First-principles data

We ran r2SCAN on r2SCAN+rVV10 geometries on a surface Hf atom (bonded to 7 O; 3.1 Å below the adsorbate-free surface's top heavy atom) beside intact adsorbed TiF4 on OH-terminated amorphous HfO$_{2}$ (6.7 OH nm⁻²) (adsorbed at a surface density of 0.84 × 10¹⁴ per cm²) (remark: one small patch, and a learned potential made the glass; partly dissociated, with a bond stretched by over 18%; a bond of the surface opens) and found that its Bader effective charge of hafnium in the ground state is 2.70 e and its Hf Bader charge (core-hole state, incl. hole charge) is 2.85 e.